Computed values

PET-OMat-S (machine-learned potential) run on Co5Li [P4/mmm] finished: formation enthalpy = 0.1 eV atom⁻¹
DFT (LDA) run on Br6F3Lu2Y [C2/m] (remark: doubtful: it includes the strain energy of another functional's geometry) finished: formation enthalpy = -2.8 eV atom⁻¹
DFT-HSE06 run on PbS2Se2Sn2Zn [P2/m] finished: formation enthalpy = -0.4 eV atom⁻¹
DFT (LDA) run on Al2SrZn2 [P4/mmm] finished: formation enthalpy = -0.3 eV atom⁻¹
DFT (LDA) run on ordered MgSiP0.5Sb1.5 [C2] finished: formation enthalpy = -0.1 eV atom⁻¹
DFT-r2SCAN run on MoV2N [P4/nmm] finished: formation enthalpy = -0.4 eV atom⁻¹
DFT-r2SCAN run on O6Si2Ti [P-31m] finished: formation enthalpy = -3.0 eV atom⁻¹
AM05 run on GeMo3PtSi3 [P4mm] (remark: doubtful: it includes the strain energy of another functional's geometry) finished: formation enthalpy = -0.3 eV atom⁻¹
MACE-MPA-0 (machine-learned potential) run on Al2Ti3Zn [P4/mmm] finished: formation enthalpy = -0.3 eV atom⁻¹
r2SCAN+D4 run on BaO4Sb2 [R-3m] finished: formation enthalpy = -1.8 eV atom⁻¹
DFT-PBEsol run on Pt3TaZn2 [P4/mmm] finished: formation enthalpy = -0.6 eV atom⁻¹
MS1 run on ordered Ba0.5Sr0.5F2 [P4/mmm] finished: formation enthalpy = -3.9 eV atom⁻¹
DFT-r2SCAN run on Cu3La2Pd [Pmm2] finished: formation enthalpy = -0.4 eV atom⁻¹
r2SCAN+D3(BJ) run on H2I5In [P1] finished: formation enthalpy = -0.5 eV atom⁻¹
DFT (LDA) run on Ba2AlNbO6 (barium aluminum niobate) [Fm-3m] (remark: doubtful: it includes the strain energy of another functional's geometry) finished: formation enthalpy = -3.3 eV atom⁻¹
PET-OMat-S (machine-learned potential) run on ordered Ga0.75Al0.25P0.75As0.25 [Pmm2] finished: formation enthalpy = -0.4 eV atom⁻¹